Computed values

ordered In0.2Ga0.4Al0.4Sb(100) surface (Imm2, orthorhombic), 4.5 Å film by PET-OMAD-S+D3(BJ) (machine-learned potential) => specific surface energy 0.70 J/m2
FeCoSi4(11-20) surface (R-3m, rhombohedral), 7.6 Å film by PBEsol (remark: doubtful: it includes the strain energy of another functional's geometry) => specific surface energy 1.88 J/m2